Calculated properties

| Crystal | System | Method | Remark | Result |
|---|---|---|---|---|
| adlayer of TiCp on Al-terminated γ-TiAl(110) | 1.83 nm² cell | optB88-vdW//rev-vdW-DF2 | not checked against measurements; the program warned about an electronic state | ΔEf per adsorbate at 4.4 nm^-2 vs. Ti(s), CH4(g), H2(g), mean 4.27 eV |
| layer of H adatoms on the Si-terminated TiSi(210) surface (b < c < a setting) | 0.97 nm² cell | RPBE//rev-vdW-DF2 | not checked against measurements | integral formation energy per adsorbate at 14.4 nm⁻², referred to gaseous H2 0.04 eV; integral formation energy per adsorbate at 16.4 nm⁻², referred to gaseous H2 0.05 eV; integral formation energy per adsorbate at 20.5 nm⁻², referred to gaseous H2 0.07 eV; integral formation energy per adsorbate at 23.6 nm⁻², referred to gaseous H2 0.09 eV |
| atomic oxygen adsorbed as a layer on Co(0001) | 0.85 nm² cell | optB88-vdW//rev-vdW-DF2 | not checked against measurements | integral formation energy per adsorbate at 15.3 nm⁻², referred to gaseous O2 -2.04 eV; integral formation energy per adsorbate at 16.5 nm⁻², referred to gaseous O2 -1.97 eV; integral formation energy per adsorbate at 18.8 nm⁻², referred to gaseous O2 -1.81 eV |
| CN adsorbed on Rh(211) | 1.07 nm² cell | r2SCAN+rVV10//rev-vdW-DF2 | the slab's lower magnetic state isn't used | average formation energy ΔE_form per adsorbed species at 9.4 adsorbates/nm², with gaseous CH4, NH3 and H2 as references 2.44 eV; average formation energy ΔE_form per adsorbed species at 10.3 adsorbates/nm², with gaseous CH4, NH3 and H2 as references 2.55 eV; average formation energy ΔE_form per adsorbed species at 11.2 adsorbates/nm², with gaseous CH4, NH3 and H2 as references 2.76 eV |
| atomic I adlayer on the Sc/Si-terminated ScSi(010) surface (c < a < b) | 1.16 nm² cell | r2SCAN+rVV10//rev-vdW-DF2 | not checked against measurements; the program warned about an electronic state | integral formation energy per adsorbate at 6.0 nm⁻², referred to gaseous I2 -2.47 eV; integral formation energy per adsorbate at 6.9 nm⁻², referred to gaseous I2 -2.35 eV |
| an adlayer of Cp on Al-terminated Al3Ta(110) | 1.86 nm² cell | r2SCAN+rVV10//rev-vdW-DF2 | not checked against measurements | average formation energy per adsorbate at a coverage of 0.5 nm⁻², relative to gas-phase CH4 and H2 5.67 eV; average formation energy per adsorbate at a coverage of 1.1 nm⁻², relative to gas-phase CH4 and H2 5.69 eV; average formation energy per adsorbate at a coverage of 1.6 nm⁻², relative to gas-phase CH4 and H2 5.73 eV; average formation energy per adsorbate at a coverage of 2.2 nm⁻², relative to gas-phase CH4 and H2 5.75 eV; average formation energy per adsorbate at a coverage of 2.7 nm⁻², relative to gas-phase CH4 and H2 5.91 eV; average formation energy per adsorbate at a coverage of 3.2 nm⁻², relative to gas-phase CH4 and H2 5.98 eV |
| adlayer of SiF on the Si termination of C54-structured TiSi2(111) | 1.36 nm² cell | r2SCAN+rVV10//rev-vdW-DF2 | not checked against measurements; at best metastable in rev-vdW-DF2 | average formation energy ΔE_form per adsorbed species at 5.9 adsorbates/nm², with gaseous HF, SiH4 and H2 as references -1.50 eV |
| Co/Si-terminated CoSi2(110) with an adlayer of F atoms | 1.21 nm² cell | rev-vdW-DF2 | not checked against measurements; the surface itself rearranges; may be far too high, as forms that rebuild the surface were set aside | integral formation energy per adsorbate at 14.8 nm⁻², referred to gaseous F2 -3.64 eV; integral formation energy per adsorbate at 16.5 nm⁻², referred to gaseous F2 -3.56 eV; integral formation energy per adsorbate at 17.3 nm⁻², referred to gaseous F2 -3.44 eV |
| CH adsorbed on Mo(110) | 1.12 nm² cell | r2SCAN+rVV10//rev-vdW-DF2 | at best metastable in rev-vdW-DF2; lies above a mixture of thinner and denser layers in rev-vdW-DF2 | average formation energy per adsorbate at a coverage of 12.5 nm⁻², relative to gas-phase CH4 and H2 1.06 eV |
| an adlayer of (CH3)3CN on Si-terminated tetragonal MoSi2(112) | 1.65 nm² cell | rev-vdW-DF2 | not checked against measurements | average formation energy ΔE_form per adsorbed species at 0.6 adsorbates/nm², with gaseous CH4, NH3 and H2 as references 1.71 eV; average formation energy ΔE_form per adsorbed species at 1.2 adsorbates/nm², with gaseous CH4, NH3 and H2 as references 1.72 eV; average formation energy ΔE_form per adsorbed species at 1.8 adsorbates/nm², with gaseous CH4, NH3 and H2 as references 1.77 eV; average formation energy ΔE_form per adsorbed species at 2.4 adsorbates/nm², with gaseous CH4, NH3 and H2 as references 1.79 eV; average formation energy ΔE_form per adsorbed species at 3.0 adsorbates/nm², with gaseous CH4, NH3 and H2 as references 2.05 eV; average formation energy ΔE_form per adsorbed species at 3.6 adsorbates/nm², with gaseous CH4, NH3 and H2 as references 2.28 eV |
| cyclopentadienyl overlayer on Al3Ti(110) (Al-terminated) | 1.87 nm² cell | rev-vdW-DF2 | not checked against measurements | average formation energy per adsorbate at a coverage of 3.7 nm⁻², relative to gas-phase CH4 and H2 5.42 eV; average formation energy per adsorbate at a coverage of 4.3 nm⁻², relative to gas-phase CH4 and H2 5.46 eV; average formation energy per adsorbate at a coverage of 5.4 nm⁻², relative to gas-phase CH4 and H2 5.99 eV |
| overlayer of CH2CHCH2 on Si-terminated NiSi2(111) | 1.15 nm² cell | rev-vdW-DF2 | not checked against measurements; the surface itself rearranges; a forced packing, past saturation | average formation energy per adsorbate at a coverage of 8.7 nm⁻², relative to gas-phase CH4 and H2 3.30 eV; average formation energy per adsorbate at a coverage of 9.5 nm⁻², relative to gas-phase CH4 and H2 3.73 eV |
| adlayer of IrCp on Ir(111) | 1.61 nm² cell | optB88-vdW//rev-vdW-DF2 | not checked against measurements | ΔEf per adsorbate at 4.3 nm^-2 vs. Ir(s), CH4(g), H2(g), mean 5.30 eV |
| an adlayer of atomic N on Ru(0001) | 1.02 nm² cell | r2SCAN+rVV10//rev-vdW-DF2 | - | integral formation energy per adsorbate at 1.0 nm⁻², referred to gaseous N2 -1.37 eV; integral formation energy per adsorbate at 3.9 nm⁻², referred to gaseous N2 -1.20 eV; integral formation energy per adsorbate at 5.9 nm⁻², referred to gaseous N2 -0.96 eV; integral formation energy per adsorbate at 7.9 nm⁻², referred to gaseous N2 -0.74 eV; integral formation energy per adsorbate at 9.8 nm⁻², referred to gaseous N2 -0.49 eV; integral formation energy per adsorbate at 11.8 nm⁻², referred to gaseous N2 -0.29 eV |
| CH3C(ads) on NiAl(110), mixed Al–Ni termination | 0.94 nm² cell | optB88-vdW//rev-vdW-DF2 | not checked against measurements | average formation energy per adsorbate at a coverage of 1.1 nm⁻², relative to gas-phase CH4 and H2 2.09 eV; average formation energy per adsorbate at a coverage of 2.1 nm⁻², relative to gas-phase CH4 and H2 2.11 eV; average formation energy per adsorbate at a coverage of 3.2 nm⁻², relative to gas-phase CH4 and H2 2.14 eV; average formation energy per adsorbate at a coverage of 4.3 nm⁻², relative to gas-phase CH4 and H2 2.19 eV; average formation energy per adsorbate at a coverage of 5.3 nm⁻², relative to gas-phase CH4 and H2 2.17 eV; average formation energy per adsorbate at a coverage of 6.4 nm⁻², relative to gas-phase CH4 and H2 2.18 eV |
| Si/Ti-terminated Ti5Si3(0001) with an adlayer of F atoms | 1.44 nm² cell | optB88-vdW//rev-vdW-DF2 | not checked against measurements; its magnetic state may differ from rev-vdW-DF2's | integral formation energy per adsorbate at 4.2 nm⁻², referred to gaseous F2 -4.83 eV; integral formation energy per adsorbate at 6.3 nm⁻², referred to gaseous F2 -4.59 eV; integral formation energy per adsorbate at 8.3 nm⁻², referred to gaseous F2 -4.39 eV |
| atomic fluorine adsorbed as a layer on W(110) | 1.14 nm² cell | RPBE//rev-vdW-DF2 | - | integral formation energy per adsorbate at 0.9 nm⁻², referred to gaseous F2 -3.55 eV; integral formation energy per adsorbate at 2.6 nm⁻², referred to gaseous F2 -3.60 eV; integral formation energy per adsorbate at 5.3 nm⁻², referred to gaseous F2 -3.60 eV; integral formation energy per adsorbate at 7.9 nm⁻², referred to gaseous F2 -3.58 eV; integral formation energy per adsorbate at 10.5 nm⁻², referred to gaseous F2 -3.54 eV; integral formation energy per adsorbate at 14.1 nm⁻², referred to gaseous F2 -3.45 eV |
| δ-Ni2Si(100) slab (cell axes b < a < c) with Ni termination and a SiH adsorbate layer | 1.05 nm² cell | rev-vdW-DF2 | not checked against measurements | average formation energy per adsorbate at a coverage of 1.0 nm⁻², relative to gas-phase SiH4 and H2 -0.93 eV; average formation energy per adsorbate at a coverage of 7.6 nm⁻², relative to gas-phase SiH4 and H2 -1.00 eV; average formation energy per adsorbate at a coverage of 9.6 nm⁻², relative to gas-phase SiH4 and H2 -0.93 eV; average formation energy per adsorbate at a coverage of 11.5 nm⁻², relative to gas-phase SiH4 and H2 -0.84 eV |
| CH(ads) on IrAl(110), mixed Al–Ir termination | 1.02 nm² cell | RPBE//rev-vdW-DF2 | not checked against measurements | average formation energy per adsorbate at a coverage of 1.0 nm⁻², relative to gas-phase CH4 and H2 1.75 eV; average formation energy per adsorbate at a coverage of 3.9 nm⁻², relative to gas-phase CH4 and H2 2.04 eV; average formation energy per adsorbate at a coverage of 5.9 nm⁻², relative to gas-phase CH4 and H2 2.11 eV; average formation energy per adsorbate at a coverage of 11.7 nm⁻², relative to gas-phase CH4 and H2 2.56 eV |
| cyclopentadienyl on CoSi(100) with mixed Co–Si termination | 1.56 nm² cell | RPBE//rev-vdW-DF2 | not checked against measurements; lies above a mixture of thinner and denser layers in rev-vdW-DF2 | average formation energy per adsorbate at a coverage of 3.2 nm⁻², relative to gas-phase CH4 and H2 6.87 eV |
| adlayer of ZrCp on Si-terminated ZrSi2(021) (axes c < a < b) | 1.53 nm² cell | r2SCAN+rVV10//rev-vdW-DF2 | not checked against measurements; lies above a mixture of thinner and denser layers in rev-vdW-DF2 | ΔEf per adsorbate at 4.6 nm^-2 vs. Zr(s), CH4(g), H2(g), mean 4.43 eV |
| Al/Co-terminated CoAl(110) with an adlayer of F atoms | 0.91 nm² cell | rev-vdW-DF2 | not checked against measurements | integral formation energy per adsorbate at 1.1 nm⁻², referred to gaseous F2 -3.57 eV; integral formation energy per adsorbate at 4.4 nm⁻², referred to gaseous F2 -3.75 eV; integral formation energy per adsorbate at 8.8 nm⁻², referred to gaseous F2 -3.73 eV |
| atomic O adlayer on Si-terminated Mo3Si(110) | 1.35 nm² cell | rev-vdW-DF2 | not checked against measurements; the surface itself rearranges | integral formation energy per adsorbate at 11.8 nm⁻², referred to gaseous O2 -3.27 eV; integral formation energy per adsorbate at 14.8 nm⁻², referred to gaseous O2 -3.19 eV; integral formation energy per adsorbate at 16.3 nm⁻², referred to gaseous O2 -3.12 eV; integral formation energy per adsorbate at 20.7 nm⁻², referred to gaseous O2 -2.90 eV |
| Ni/Si-terminated NiSi(111) with an adlayer of F atoms | 1.16 nm² cell | r2SCAN+rVV10//rev-vdW-DF2 | not checked against measurements; the surface itself rearranges; at best metastable in rev-vdW-DF2; may be far too high, as forms that rebuild the surface were set aside | integral formation energy per adsorbate at 14.7 nm⁻², referred to gaseous F2 -3.87 eV |